Computed values

Crystal & Symmetry & Case & Method & Remark & Result \\
\hline
Os6BSi2 & P-62m & - & AM05 & - & D(E) averaged from about 0.2 eV below to about 0.2 eV above E_F 0.636 states/eV per atom \\
Ti4CuAl & P4/mmm, #123 & - & r²SCAN & - & D(E) averaged from about 0.2 eV below to about 0.2 eV above E_F 0.814 states/eV per atom \\
Nb2Sn & I4/mmm, #139 & - & HSE & - & D(E) averaged from about 0.2 eV below to about 0.2 eV above E_F 0.310 states/eV per atom; mean Fermi speed 6.110 10⁵ m/s \\
Y2ZrIr3 & P4/mmm & -1% biaxial strain in the (001) plane & LAK & doubtful & D(E) averaged from about 0.2 eV below to about 0.2 eV above E_F 0.347 states/eV per atom \\
Sr2Fe2OSe2F2 & I4/mmm & no spin & GGA-PBEsol & - & D(E) averaged from about 0.2 eV below to about 0.2 eV above E_F 1.115 states/eV per atom; ΔE relative to the FM-initialized calculation 545.2 meV per Fe atom \\
Ca2ReO4 & I4/mmm, #139 & - & DFT-LDA & - & D(E) averaged from about 0.2 eV below to about 0.2 eV above E_F 0.270 states/eV per atom \\
TiIr & P4/mmm & - & DFT-LDA & - & D(E) averaged from about 0.2 eV below to about 0.2 eV above E_F 0.983 states/eV per atom; mean Fermi speed 4.378 10⁵ m/s \\
WMo2Te6 & C2/m, #12 & - & rev-vdW-DF2 & - & D(E) averaged from about 0.2 eV below to about 0.2 eV above E_F 0.539 states/eV per atom \\
HfTiAg3 & P4mm & on the lattice of HfTiCu3 & SCAN+rVV10 & - & D(E) averaged from about 0.2 eV below to about 0.2 eV above E_F 0.332 states/eV per atom; spin polarization around the Fermi energy -4.99 %; maximum local spin moment 0.438 μB \\
Sc3CoPt2 & P4/mmm, #123 & -1.5% (001) biaxial strain & OFR2 & - & D(E) averaged from about 0.2 eV below to about 0.2 eV above E_F 0.547 states/eV per atom \\
CaLaIr4As4 & P4/mmm, #123 & +1.5% (001) biaxial strain & EV93 & - & D(E) averaged from about 0.2 eV below to about 0.2 eV above E_F 0.516 states/eV per atom \\
Hf2OCl5 & I4/mmm, #139 & (001) biaxial strain, ε_∥ = +2%, ε_⊥ = 0 & HSE & - & D(E) averaged from about 0.2 eV below to about 0.2 eV above E_F 0.268 states/eV per atom \\
InB4P4Sb & Imm2, #44 & - & r²SCAN & - & D(E) averaged from about 0.2 eV below to about 0.2 eV above E_F 0.060 states/eV per atom \\
moncheite (PtTe2) & - & -2% (0001) biaxial strain & revTPSS & doubtful: it relaxed to a cell whose proportions differ from the given one's by over 8% & D(E) averaged from about 0.2 eV below to about 0.2 eV above E_F 0.435 states/eV per atom; mean Fermi speed 5.402 10⁵ m/s; strain energy per atom 9.853 meV/atom; average in-plane stress (tensile positive) -3.181 GPa \\
CaRh2O6 & P-31m, #162 & lattice parameters set to SrRh2O6 values & PBEsol+SOC & - & D(E) averaged from about 0.2 eV below to about 0.2 eV above E_F 0.900 states/eV per atom; maximum local spin moment 0.597 μB; maximum absolute local orbital moment 0.006 μB \\
Ir2Rh3Ag & P3m1, #156 & lattice parameters set to Ir2Co3Ag values & WC & - & D(E) averaged from about 0.2 eV below to about 0.2 eV above E_F 1.041 states/eV per atom \\
BaSrTaNbO6 & F-43m, #216 & - & GGA-PBEsol & - & D(E) averaged from about 0.2 eV below to about 0.2 eV above E_F 0.253 states/eV per atom; G_VRH 90.63 GPa; Young's modulus (Voigt–Reuss–Hill average) 234.8 GPa; stiffness matrix element C11 375.3 GPa; stiffness matrix element C12 99.63 GPa; stiffness matrix element C44 68.03 GPa \\
SrAu2B2 & Fddd, #70 & - & r²SCAN & - & D(E) averaged from about 0.2 eV below to about 0.2 eV above E_F 0.359 states/eV per atom \\
quaternary Heusler CrFeCoGe & F-43m & -0.8% biaxial strain in the (001) plane & DFT-LDA & - & D(E) averaged from about 0.2 eV below to about 0.2 eV above E_F 0.783 states/eV per atom; mean Fermi speed 1.343 10⁵ m/s; spin polarization around the Fermi energy 96.44 %; maximum local spin moment 1.576 μB; magnetocrystalline anisotropy energy (MAE, easy axis positive) 0.015 meV/atom; K_u 0.218 MJ/m³ \\
Ti2Ni2In & P4/mbm, #127 & - & PBEsol+SOC & - & D(E) averaged from about 0.2 eV below to about 0.2 eV above E_F 0.659 states/eV per atom \\
Ti3Co7 & C2/m, #12 & - & r²SCAN & - & D(E) averaged from about 0.2 eV below to about 0.2 eV above E_F 0.837 states/eV per atom \\
BaTaO3 & Pm-3m & on the lattice of BaPuO3 & PBEsol+SOC & - & D(E) averaged from about 0.2 eV below to about 0.2 eV above E_F 0.304 states/eV per atom \\
Bi2Te3-type In2Te3 & R-3m, #166 & - & LDA+SOC & - & D(E) averaged from about 0.2 eV below to about 0.2 eV above E_F 0.333 states/eV per atom \\
MoCuAl2 & P4/mmm, #123 & (100) biaxial strain, ε_∥ = +2.4%, ε_⊥ = 0 & DFT-LDA & - & D(E) averaged from about 0.2 eV below to about 0.2 eV above E_F 0.683 states/eV per atom; mean Fermi speed 3.121 10⁵ m/s; strain energy per atom 16.47 meV/atom; average in-plane stress (tensile positive) 8.029 GPa \\